We ran rev-vdW-DF2 on dissociation of adsorbed cyclo[CH(SiH2)CHCHCHCH] into cyclo[CH(SiH)CHCHCHCH]* and H* on Co/Si-terminated CoSi2(110) (remark: this method missed its lab check; the saddle has no imaginary mode on a rigid slab) and found that its activation barrier from the adsorbed reactant is 0.24 eV.
We ran optB88-vdW//rev-vdW-DF2 on the reaction CHCCHCCH* → CHCCHCC* + H* on Al/Co-terminated CoAl(110) (remark: the same calculation in rev-vdW-DF2 missed its lab check) and found that its activation barrier from the adsorbed reactant is 0.87 eV.
We ran RPBE//rev-vdW-DF2 on *BH2 → *BH + *H over W(110) and found that its activation barrier from the adsorbed reactant is 0.34 eV.
When the reaction CO2* → CO* + O* on Si-terminated IrSi(011) (axes b < a < c) is calculated with RPBE//rev-vdW-DF2, the activation barrier from the adsorbed reactant is 0.58 eV and the energy of the transition state relative to the gas-phase reactant is 0.28 eV.
When the reaction Rh(EtCp)* → Rh(cyclo[C(CHCH3)CHCHCHCH])* + H* on Rh(111) precovered with 3.0 I per nm² (cell cross-section 1.01 nm^2) is calculated with RPBE//rev-vdW-DF2, the activation barrier from the adsorbed reactant is 1.23 eV, the reverse activation barrier from the separately adsorbed products is 0.74 eV and the energy of the transition state less that on the clean surface, both relative to the gas is 0.44 eV.
We ran RPBE//rev-vdW-DF2 on the reaction Cu(acac)2* → Cu(CH3C(O)CHC(CH2)O)(acac)* + H* on Al-terminated θ-CuAl2(001) precovered with 15.9 Al per nm² (1.83 nm² cell, acac: acetylacetonate) (remark: a bond is so stretched that an adsorbate may be little more than its pieces; an adsorbed state may be short-lived; it may split as it lands) and found that its activation barrier from the adsorbed reactant is 1.52 eV.
We ran r²SCAN+rVV10//rev-vdW-DF2 on the dissociation step *Ni(CO)3 → *Ni(CO)2 + *CO on the (110) facet of NiAl terminated by both Al and Ni (remark: the same calculation in rev-vdW-DF2 missed its lab check) and found that its activation barrier from the adsorbed reactant is 0.28 eV.
When the splitting of adsorbed Ta(NH3)Br5 into adsorbed Ta(NH2)Br5 and one hydrogen adatom on the nitrogen-terminated (10-11) plane of epsilon-phase TaN is calculated with optB88-vdW//rev-vdW-DF2 (remark: the same calculation in rev-vdW-DF2 missed its lab check), the activation barrier from the adsorbed reactant is 0.36 eV.
We ran RPBE//rev-vdW-DF2 on the reaction Ni(dmap)* → Ni(CH3N(CH3)CH2C(CH3)O)* + H* on Ni-terminated δ-Ni2Si(100) (axes b < a < c) (dmap: 1-dimethylamino-2-propoxide) and found that its activation barrier from the adsorbed reactant is 0.84 eV.
We ran RPBE//rev-vdW-DF2 on the reaction Ru(dmbd)(CO)3* → Ru(CH3C(CH)C(CH2)CH3)(CO)3* + H* on Ru(10-15) (dmbd: 2,3-dimethylbutadiene) (remark: it probably has a faster way to split) and found that its activation barrier from the adsorbed reactant is 1.46 eV and its energy of the transition state relative to the gas-phase reactant is 0.07 eV.
When the reaction CO* → C* + O* on Ni/Si-terminated NiSi(010) (axes b < a < c) is calculated with rev-vdW-DF2 (remark: this method missed its lab check), the activation barrier from the adsorbed reactant is 1.16 eV and the energy of the transition state relative to the gas-phase reactant is -0.07 eV.
We ran r²SCAN+rVV10//rev-vdW-DF2 on the reaction SiCl3CH3(a) → SiCl2CH3(a) + Cl(a) on PtSi(011), Si termination, b < a < c axis convention (remark: the same calculation in rev-vdW-DF2 missed its lab check) and found that its activation barrier from the adsorbed reactant is 0.66 eV and its energy of the transition state relative to the gas-phase reactant is 0.21 eV.
When the reaction AlH(CH3)2* → Al(CH3)2* + H* on Al-terminated RuAl(100) is calculated with RPBE//rev-vdW-DF2, the activation barrier from the adsorbed reactant is 1.00 eV and the energy of the transition state relative to the gas-phase reactant is -0.28 eV.
When H2(ads) → 2 H(ads) on Mo(110) with 10.7 preadsorbed F atoms per nm² (cell cross-section 1.12 nm^2) is calculated with optB88-vdW//rev-vdW-DF2 (remark: the same calculation in rev-vdW-DF2 missed its lab check on clean surfaces' barriers; an adsorbed state may be short-lived; the layer has a lower arrangement that the search missed), the activation barrier from the adsorbed reactant is 0.30 eV.
When the reaction CH3C(CH3)OH* → CH3C(CH3)O* + H* on Ni(111) is calculated with rev-vdW-DF2 (remark: this method missed its lab check), the activation barrier from the adsorbed reactant is 0.66 eV.
When SiBr3N(CH3)2* → N(CH3)2* + SiBr3* on Si-terminated NbSi2(10-12) is calculated with RPBE//rev-vdW-DF2 (remark: the reactant is unbound in this method, so this means little), the activation barrier from the adsorbed reactant is 1.34 eV.
We ran rev-vdW-DF2 on the dissociation step *CH3OH → *CH3 + *OH on the (100) facet of TiN terminated by both N and Ti (remark: this method missed its lab check) and found that its activation barrier from the adsorbed reactant is 1.27 eV and its energy of the transition state relative to the gas-phase reactant is 0.55 eV.
When the reaction cyclo[CH(Si)CHCHCHCH]* → (Cp)* + Si* on Si-terminated TiSi(210) (axes b < c < a) is calculated with r²SCAN+rVV10//rev-vdW-DF2 (remark: the same calculation in rev-vdW-DF2 missed its lab check; the saddle has no imaginary mode on a rigid slab; the saddle is mainly another motion than the bond's breaking), the activation barrier from the adsorbed reactant is 0.58 eV.
We ran RPBE//rev-vdW-DF2 on COOH* → CO* + OH* on Ir(111) and found that its activation barrier from the adsorbed reactant is 0.43 eV.
We ran optB88-vdW//rev-vdW-DF2 on SiHF3(ads) → SiHF2(ads) + F(ads) on CoSi(100) with mixed Co/Si termination (remark: the same calculation in rev-vdW-DF2 missed its lab check) and found that its activation barrier from the adsorbed reactant is 0.66 eV and its energy of the transition state relative to the gas-phase reactant is -0.48 eV.
We ran optB88-vdW//rev-vdW-DF2 on the reaction CO2* → CO* + O* on Si-terminated MnP-type RhSi(011) (axes b < a < c) (remark: the same calculation in rev-vdW-DF2 missed its lab check) and found that its activation barrier from the adsorbed reactant is 0.56 eV and its energy of the transition state relative to the gas-phase reactant is -0.21 eV.
We ran r²SCAN+rVV10//rev-vdW-DF2 on the reaction cyclo[CH2CH2CHCHCH]* → CpH* + H* on Si-terminated tetragonal MoSi2(112) (remark: the same calculation in rev-vdW-DF2 missed its lab check; the surface itself rearranges) and found that its activation barrier from the adsorbed reactant is 1.04 eV.
We ran RPBE//rev-vdW-DF2 on the reaction SiC* → C* + Si* on Si-terminated Mo3Si(110) and found that its activation barrier from the adsorbed reactant is 0.85 eV.
We ran optB88-vdW//rev-vdW-DF2 on the reaction H2O* → OH* + H* on Al-terminated Al3Ta(110) (remark: the same calculation in rev-vdW-DF2 missed its lab check) and found that its activation barrier from the adsorbed reactant is 0.53 eV and its energy of the transition state relative to the gas-phase reactant is -0.02 eV.
When the reaction CH3C* → CH2C* + H* on Si-terminated tetragonal WSi2(112) is calculated with rev-vdW-DF2 (remark: this method missed its lab check), the activation barrier from the adsorbed reactant is 1.28 eV.
We ran r²SCAN+rVV10//rev-vdW-DF2 on *CHCHCHO → *CHCHCH + *O over Cu(111) (remark: the same calculation in rev-vdW-DF2 missed its lab check) and found that its activation barrier from the adsorbed reactant is 1.41 eV.
We ran r²SCAN+rVV10//rev-vdW-DF2 on Ta(CH3)2Cl_ads → Ta(CH3)2_ads + Cl_ads on silicon-terminated TaSi2(10-12) (remark: the same calculation in rev-vdW-DF2 missed its lab check; the surface itself rearranges) and found that its activation barrier from the adsorbed reactant is 0.79 eV.
We ran RPBE//rev-vdW-DF2 on the reaction CH2CCCCH2* → CH2CC* + CH2C* on Ru/Si-terminated CsCl-type RuSi(110) and found that its activation barrier from the adsorbed reactant is 0.67 eV and its energy of the transition state relative to the gas-phase reactant is -0.25 eV.